Compound  Space group  System  Theory  Remark  Result
Pb$_{2}$SrTe$_{3}$  C2/m  -  HISS  -  calculated band gap 1.86 eV
CaGaZn$_{3}$  I4mm  (100) slab, d$_{slab}$ = 8.3 Å  DFT-r2SCAN  -  surface energy 1.01 J/m2
KNiIrCl6  P312  neutral Cl interstitial, 27-atom cell, from the pure elements  SevenNet-0 (machine-learned potential)  -  formation energy 0.78 eV
ScPdZn4  F-43m  neutral Zn vacancy, 24-atom cell, from the pure elements  MACE-MPA-0 (machine-learned potential)  -  formation energy 0.16 eV
In$_{2}$SbSe  P4/mmm  (110) slab, d$_{slab}$ = 11.9 Å  DFT-r2SCAN  -  work function 4.41 eV
MnFe6Ga  P-6m2  neutral Ga-on-Fe antisite (site 2 of 2), 24-atom cell, from the pure elements  DFT-HSE06  doubtful: it includes the strain energy of another functional's geometry  formation energy -0.33 eV
La4MnOSe6  P63mc  -  DFT-HSE06  doubtful: it includes the strain energy of another functional's geometry  formation energy -2.30 eV/atom
Hf3Ir3Co3Al2In  Imm2  -  HISS  -  density of states within about 0.4 eV of the Fermi level 0.209 states/eV per atom; spin polarisation near the Fermi level 91.14 %; largest spin moment on one atom 1.668 μB; energy of mixing from HfIrCoAl and HfIrCoIn in the F-43m structure 3.968 meV/atom